{"compound": "wurtzite GaN", "space_group": "P63mc", "system": "Pb on Ga's site, charge 0, spin 1/2, about C3v symmetry, nucleus: Ga with 4 N at 1.93 to 1.96 Å, 5.26 Å from the atom with the most spin, mean of 3 alike", "method": "HSE06", "⁶⁹Ga quadrupole coupling constant [MHz]": 5.85, "EFG asymmetry (Vxx − Vyy)/Vzz": 0.77, "Voronoi atomic spin population ρ [electrons]": 0.002, "s-projected spin magnetization within the atom's PAW sphere [electrons]": -0.001, "d-projected spin magnetization within the atom's PAW sphere [electrons]": 0.001}